Computed values

According to r²SCAN, rhombohedral CaSnF6 (R-3) has a calculated density of 3.33 g/cm^3, a ΔE vs. competing phases of -90 meV/atom and an E_coh of 4.62 eV per atom.
At the HSE06 level, orthorhombic ordered Mg0.5Zn0.5O (Pna21) shows a computed VBM–CBM gap of 3.9 eV. Measurements on Mg0.5Zn0.5O (alloy) find a band gap of 4.5 eV (film, metastable solid solution).
At the r²SCAN level, rhombohedral Al2Hf5N3 (R-3m) shows a calculated density of 11.09 g/cm^3, a ΔE vs. competing phases of 33 meV/atom, an E_coh of 6.65 eV per atom and an electronic density of states at the Fermi level N(E_F) of 0.34 per eV per atom.
According to r²SCAN, tetragonal Tm4SnSe3 (I4/mmm) has a mean atomic volume of 24 Å³/atom.
According to r²SCAN, the (111) surface of monoclinic BaNi3As2 (C2/m) (spin polarization neglected) has a specific surface energy of 0.8 J m-2.
According to r²SCAN, orthorhombic Nb3Mo3Al2 (Pmm2) (spin polarization neglected) has a computed VBM–CBM gap of 0.0 eV.
At the r²SCAN level, the (011) surface of triclinic Ca16RuSi7O32 (P1) shows a specific surface energy of 1.1 J m-2.
At the r²SCAN level, the (10-11) surface of rhombohedral Zr2Mn3Ir (R-3m) shows a specific surface energy of 2.0 J m-2.
According to the study of adsorption in HSE06 (starting from r²SCAN's structures), the (01-15) surface of rhombohedral Hf2TiN2 (R-3m) has an energy of hydrogen adsorption with the Heyd–Scuseria–Ernzerhof (HSE06) functional of -1.54 eV.
According to r²SCAN, the (116) surface of Nb4W5 (I4/mmm) has a specific surface energy of 3.3 J m-2.
At the r²SCAN level, the (10-10) surface of hexagonal MnZn15 (P-6m2) (remark: on the second side of (10−10), O next to Zn, H to Mn and Zn) shows a dissociative adsorption barrier of gas-phase H2O (r2SCAN) of 0.76 eV, a dissociation barrier of adsorbed H2O (r2SCAN) of 0.94 eV and a r2SCAN saddle-point energy for H2O dissociation of 0.756 eV.
At the r²SCAN level, the (11-24) surface of CaCuSb (P63/mmc) shows a specific surface energy of 0.8 J m-2.
At the r²SCAN level, monoclinic Na2OsO5 (Cc) shows a calculated density of 4.70 g/cm^3, a ΔE vs. competing phases of -27 meV/atom and an E_coh of 4.47 eV per atom.
At the r²SCAN+rVV10 level, hexagonal La2Pt7In12 (P-6) shows a bulk elastic modulus of 112 GPa.
At the r²SCAN level, triclinic ScSeS (P-1) shows a calculated density of 4.02 g/cm^3, a ΔE vs. competing phases of 67 meV/atom and an E_coh of 4.87 eV per atom.
At the r²SCAN level, tetragonal LaCu4 (I-4m2) shows a G-modulus of 30 GPa and a Young's modulus E of 82 GPa.
At the r²SCAN level, Sc2Rh5Si (Pbam) shows a net magnetic moment μ of 0.0 Bohr magnetons per atom.
According to r²SCAN+rVV10, wurtz-stannite Cu2MnSiSe4 has an area-weighted mean surface energy from the Wulff construction of 0.46 J m-2.
According to r²SCAN, orthorhombic Y4CdS2 (Cmcm) has a calculated density of 5.04 g/cm^3, a ΔE vs. competing phases of 0 meV/atom, an E_coh of 4.79 eV per atom and an electronic density of states at the Fermi level N(E_F) of 0.69 per eV per atom.
At the r²SCANh level, Sn24Ge7O37(SO3) (P1) shows a computed VBM–CBM gap of 2.6 eV.
At the r²SCAN+rVV10 level, the point defect V_Te^0 in rhombohedral CaSb2Te4 (R-3m) (μ_Te at the Te-rich limit) shows an E_form of 2.1 eV.
According to r²SCAN, monoclinic InAsTe3 (P21/c) has a calculated density of 5.41 g/cm^3, a ΔE vs. competing phases of 101 meV/atom, an E_coh of 2.54 eV per atom and an electronic density of states at the Fermi level N(E_F) of 0.05 per eV per atom.
At the r²SCANh level, monoclinic Zn8In7Al8SbO32 (C2/m) shows a net magnetic moment μ of 0.0 Bohr magnetons per atom.
At the HSE06 level, orthorhombic CsCuO2 (Cmcm) shows a computed VBM–CBM gap of 3.1 eV.